DFT results

[PET-MAD-S 1.6 (machine-learned potential)] Au5Zn4Al (space group P4/mmm) (remark: doubtful: it relaxed to a cell whose proportions differ from the given one's by over 8%): min. optical phonon freq. at Γ (imag. as negative) = 29.30 cm-1
[GGA-PBEsol] ZnTe (space group F-43m), phosphorus replacing zinc (P_Zn), 1-in-16 replacement (remark: doubtful: the cell's symmetry or starting geometry may have kept it from a lower structure): substitution energy E_sub = 3.24 eV
[r²SCAN] Pd6InSb (space group P4/mmm), neutral antisite indium on the antimony sublattice (In_Sb), supercell of 32 atoms: electronic DOS in a window of about ±0.4 eV centered on the Fermi energy = 0.550 states/eV per atom
[r²SCAN] BeAg2SnTe4 (space group I-4): hole eff. mass (directional harmonic avg.) = 0.250 m_e